DFT results

| Crystal | Theory | Remark | Result |
|---|---|---|---|
| tetragonal ZrSiSe (001) on a hexagonal K₃Sb (0001) substrate | r²SCAN+rVV10 | - | smallest cross-interface atomic separation 3.29 angstrom; interfacial dipole energy 2.66 eV |
| TaC on SiGe(001) | r²SCAN with HSE06 band edges | this method failed its lab check | electron Schottky barrier 0.66 eV; hole Schottky barrier 0.38 eV |